- clean Nb(110) single-crystal surface, ordered monolayer of the thiol C18H38S (R-SH → RS* + ½ H2, R = octadecyl), areal density 3.72 nm⁻², 2-molecule supercell: rev-vdW-DF2 (remark: this kind of calculation missed its lab check; such changes were mostly too negative) ΔΦ -1.89 eV